Computed values

With vdW-DF, we obtain for a neutral S vacancy (site 4 of 8) in TaW2MoS8 (space group Cm) (24-atom cell) a density of states within about 0.4 eV of the Fermi level of 0.198 states/eV per atom.

With SCAN, we obtain for the point defect Sn$_{Rh}^{×}$ (site 1 of 3) in Sr$_{2}$Rh$_{4}$Ga$_{3}$Sn (space group P$\bar{4}$m2, tetragonal) (supercell of 30 atoms) a density of states within about 0.4 eV of the Fermi level of 0.480 states/eV per atom.

With OFR2, we obtain for the point defect Ni$_{i}^{×}$ in RuNiAl$_{12}$ (space group Amm2, orthorhombic) (supercell of 28 atoms) a density of states within about 0.4 eV of the Fermi level of 0.390 states/eV per atom.

Calculations on CoPtIr$_{2}$Ge$_{2}$Si$_{6}$ (space group Pm, monoclinic) with optB88-vdW yield a density of states within about 0.4 eV of the Fermi level of 0.297 states/eV per atom.